Computed values

Crystal  Symmetry  Theory  Ionization potential [eV]
(100) Cu$_{3}$ZnAlSnO$_{6}$ surface  #5  r²SCAN  4.82